formula, symmetry, system, functional, result
ZrCdN₂, R-3m, lattice parameters set to SrZrN₂ values, PBE, average distance from each atom to its closest neighbor 2.376 angstrom; mean distance between the cadmium site and the 6 closest atoms 2.648 angstrom
ordered InTe₀.₅S₀.₅, Ima2, under +6.75% shear between [100] and [010], PET-OMat-S (machine-learned potential), E_strained − E_unstrained 2.839 meV atom⁻¹; shear component of the stress tensor 0.531 GPa